crystal & space group & system & functional & remark & result \\
\hline
CuZr & Pm-3m & -1% biaxial strain in the (111) plane & r2SCAN & - & average Fermi velocity 2.974 10⁵ m/s \\
HfZrN2 & P-6m2 & - & PBE & doubtful & average Fermi velocity 4.615 10⁵ m/s \\
ScNbH2 & Pmmm & +0.8% uniaxial strain along [100] & PBE & doubtful & average Fermi velocity 3.149 10⁵ m/s \\
VZrN₂ & P6̄m2, no. 187 & on the lattice of ZrTiN2 & r2SCAN+rVV10 & doubtful & average Fermi velocity 2.867 10⁵ m/s \\
CuSb₂Au & Cmmm, no. 65 & - & MS2 & doubtful & average Fermi velocity 12.00 10⁵ m/s \\
Ti₃Hg & Pm3̄m, no. 221 & - & SCAN & doubtful & average Fermi velocity 2.463 10⁵ m/s \\
elemental antimony & Pm3̄m, no. 221 & - & PBEsol & - & average Fermi velocity 16.20 10⁵ m/s \\
GaSnGe₂ & Pmm2, no. 25 & - & PBEsol & - & average Fermi velocity 10.69 10⁵ m/s \\
aluminium antimonide & Pm3̄m, no. 221 & - & r2SCAN & doubtful & average Fermi velocity 13.99 10⁵ m/s \\
AlCu & R3̄m, no. 166 & - & LDA & doubtful & average Fermi velocity 7.760 10⁵ m/s \\
PtFeCo & I4mm & - & PBE & - & average Fermi velocity 3.356 10⁵ m/s; near-E_F spin polarization -58.16 %; maximum local spin moment 2.839 μ_B; directionally averaged bare plasma frequency 5.776 eV; ω_p (basal plane) 6.109 eV; Drude plasma energy ħω_p along the c axis 5.043 eV \\
Ga2HgSn & Cm & - & vdW-DF2 & doubtful & average Fermi velocity 11.07 10⁵ m/s \\
vanadium(III) nitride & P6̄m2, no. 187 & on the lattice of NbN & PBEsol & - & average Fermi velocity 2.007 10⁵ m/s \\
simple cubic Ge & Pm-3m & - & r2SCAN & doubtful & average Fermi velocity 14.49 10⁵ m/s \\
fcc platinum & - & - & rSCAN & - & average Fermi velocity 4.323 10⁵ m/s; ΔE vs. HCP -59.56 meV/atom \\
NiCoMo₂ & Pmmm, no. 47 & - & PW91 & doubtful & average Fermi velocity 3.207 10⁵ m/s \\
AgInSn & Cm & - & PBE & doubtful & average Fermi velocity 10.05 10⁵ m/s \\
hafnium(III) nitride & P6₃/mmc, no. 194 & +2.4% uniaxial strain along [0001] & revPBE & doubtful & average Fermi velocity 4.967 10⁵ m/s \\
tantalum(III) nitride & P6₃/mmc, no. 194 & on the lattice of HfN & LDA & doubtful & average Fermi velocity 5.431 10⁵ m/s \\
Al & Fm-3m & - & PBEsol & doubtful & average Fermi velocity 14.30 10⁵ m/s \\
auricupride (Cu₃Au) & - & +1.6% biaxial strain in the (001) plane & PBE & doubtful & average Fermi velocity 8.332 10⁵ m/s \\
Ac & Fm-3m & - & rSCAN & doubtful & average Fermi velocity 3.618 10⁵ m/s \\
NbCu & Pm3̄m, no. 221 & - & RPBE & - & average Fermi velocity 3.885 10⁵ m/s \\
Al₂Ti & Fm3̄m, no. 225 & - & r2SCAN & - & average Fermi velocity 4.465 10⁵ m/s \\